Computed values

| crystal | space group | case | theory | remark | result |
|---|---|---|---|---|---|
| Mg3Y2CuAu | Amm2 | - | WC | - | DOS near EF (about ±0.4 eV) 0.658 states/eV per atom |
| Ti5Mo3N4 | Pmm2 | - | r2SCAN+SOC | - | DOS near EF (about ±0.4 eV) 0.608 states/eV per atom |
| YSi2 | P6/mmm | Y-site Mg (MgY), 1/8 substitution | r2SCAN+D3(BJ)-ATM | - | DOS near EF (about ±0.4 eV) 0.484 states/eV per atom |
| ZrO | C2/m | - | OFR2 | doubtful: the average over energy may be far from the value at the Fermi level itself, and can even change the other way | DOS near EF (about ±0.4 eV) 0.329 states/eV per atom |
| Ag13In3 | Amm2 | - | r2SCAN-L | doubtful | DOS near EF (about ±0.4 eV) 0.262 states/eV per atom |
| HfTa3Nb2N6 | P3m1 | neutral N self-interstitial (N_i), calculated in a cell of 48 atoms | HSE06 hybrid DFT | - | DOS near EF (about ±0.4 eV) 0.160 states/eV per atom |
| Pt3Al | P4/mbm | Y substituting for Pt (site 2 of 3), 1 in 24 | r2SCAN meta-GGA | - | DOS near EF (about ±0.4 eV) 0.424 states/eV per atom |
| Sr7Au3 | P63mc | - | r2SCAN meta-GGA | - | DOS near EF (about ±0.4 eV) 0.783 states/eV per atom |
| BaPt2Cd4 | P42/mnm | Cd-site Mg (MgCd), 1/16 substitution | HSE06 hybrid DFT | - | DOS near EF (about ±0.4 eV) 0.289 states/eV per atom |
| Ba2Sr2Zn | Fmmm | - | vdW-DF-cx | - | DOS near EF (about ±0.4 eV) 1.048 states/eV per atom |
| Sr2NiCu | R3m | neutral Ni vacancy (VNi), calculated in a cell of 28 atoms | r2SCAN+rVV10 | - | DOS near EF (about ±0.4 eV) 0.660 states/eV per atom |
| Ca2Au3Zn4Al | C222 | - | DFT (PBEsol) | - | DOS near EF (about ±0.4 eV) 0.417 states/eV per atom |
| Nb5Co4Ru2Pt | Imm2 | - | OFR2 | - | DOS near EF (about ±0.4 eV) 0.957 states/eV per atom |
| In2PSb | P3m1 | P-site Ge (GeP), 1/9 substitution | vdW-DF3-opt1 | - | DOS near EF (about ±0.4 eV) 0.148 states/eV per atom |
| MoRh2Co | I4/mmm | - | BEEF-vdW | - | DOS near EF (about ±0.4 eV) 0.957 states/eV per atom; spin polarization near the Fermi level -21.72 %; largest atomic spin magnetic moment 1.465 μ_B |
| Sc4Ag2CuAl | R-3m | neutral antisite Ag on the Sc sublattice (AgSc) (8-fold site), calculated in a cell of 32 atoms | DFT (PBEsol) | - | DOS near EF (about ±0.4 eV) 0.852 states/eV per atom |
| YZnGa5 | P4/mmm | - | r2SCAN meta-GGA | - | DOS near EF (about ±0.4 eV) 0.324 states/eV per atom |
| InBi4Te7 | P-3m1 | neutral Te vacancy (site 3 of 4), 36-atom cell | HSE06+D3(BJ) | - | DOS near EF (about ±0.4 eV) 0.243 states/eV per atom |
| Ba2Mg2Ga | P-1 | Al substituting for Ga, 1 in 6 | optB88-vdW | - | DOS near EF (about ±0.4 eV) 0.677 states/eV per atom |
| Sr2NiCuP2 | P-6m2 | neutral P self-interstitial (P_i), calculated in a cell of 24 atoms | HSE06 hybrid DFT | - | DOS near EF (about ±0.4 eV) 0.177 states/eV per atom |
| Ca3Mg3In8 | C2/m | neutral Ca self-interstitial (Ca_i), calculated in a cell of 28 atoms | HSE06 hybrid DFT | - | DOS near EF (about ±0.4 eV) 0.325 states/eV per atom |
| La3CoGa3Ge2 | P31m | - | DFT (PBEsol) | - | DOS near EF (about ±0.4 eV) 0.506 states/eV per atom; largest atomic spin magnetic moment 0.000 μ_B |
| Pt4SSe5Te2 | P1 | neutral antisite Pt on the Te sublattice (PtTe) (site 1 of 2), calculated in a cell of 24 atoms | r2SCAN+rVV10 | - | DOS near EF (about ±0.4 eV) 0.222 states/eV per atom |
| HfZrTa2Se8 | C2/m | - | rVV10 | - | DOS near EF (about ±0.4 eV) 0.401 states/eV per atom |